MnNi3, (111) slab, with a thickness of about 8 Å; WC; vacuum work function: 4.80 eV
beta-Hg (I4/mmm), (001) surface, 13.3 Å film; DFT-PBEsol; average nearest-neighbor distance: 3.102 Å; distance between the top and bottom atomic planes of the slab: 11.66 Å; minimum nearest-neighbour distance: 3.085 Å
rhombohedral RbLuSe2(11-20) (R-3m, no. 166), film thickness 6.2 Å; DFT-PBE; surface energy σ: 0.56 J m-2
ZrCo6Si5Ge (P6mm); WC (remark: doubtful: the average over energy may be far from the value at the Fermi level itself, and can even change the other way); average DOS within approximately ±0.4 eV of the Fermi level: 0.649 states/eV per atom
In5PAs4 (Cm), neutral P-on-In antisite (site 3 of 5), 30-atom cell; DFT-PBEsol (remark: doubtful); total magnetic moment per cell: 0.221 μ_B; maximum atom-resolved spin moment: 0.021 μ_B
monoclinic MnFe2Pd3Ni6 (Pm, no. 6); optB88-vdW; average DOS within approximately ±0.4 eV of the Fermi level: 0.834 states/eV per atom; spin polarisation of the electronic states near the Fermi level: -42.65 %; maximum atom-resolved spin moment: 3.500 μ_B
tetragonal LaScNb2O8 (I-4, no. 82); DFT-PBE; volume per atom: 12.8 Å3/atom
monoclinic SnGeTe2(010) (Cm, no. 8), film thickness 8.5 Å; DFT (LDA); ionization energy: 4.68 eV
beta-Y2Si2O7 (C2/m), (110) surface, 10.7 Å film; HSE06@PBE; ionization energy: 7.65 eV
monoclinic As4S3Se3 (Cm, no. 8), 2D sheet, 2L; PET-OMat-S+D3(BJ) (machine-learned potential); cleavage energy Ecl: 0.49 J m-2
monoclinic SnBeS2 (Cm, no. 8), 2D sheet, number of layers: 1; r2SCAN+D3(BJ); calculated energy gap: 1.88 eV
HfTiO4 (I-4m2), Ga substituting for Ti, under -1.6% of biaxial strain in the (001) plane, 1 in 5; DFT-PBEsol; substitution energy E_sub: 6.00 eV